First-principles data

We ran PBE+D3(BJ) on SnSeS (space group P3m1) and found that its CBM effective mass is 0.29 m0.

We ran DFT-PBE on Zr$_{2}$GeSiO$_{8}$ (space group Pmmm) and found that its CBM effective mass is 0.33 m0.